First-principles data

AlC6As [P63mc, No. 186]; r²SCAN; total (electronic + ionic) dielectric constant 7.4
CuCd3AlTe5 [P1, No. 1]; HSE06 with spin-orbit coupling; minimum direct gap minus fundamental gap from HSE06 with spin-orbit coupling 0.00 eV; spin–orbit lowering of the HSE06 gap E_g 0.25 eV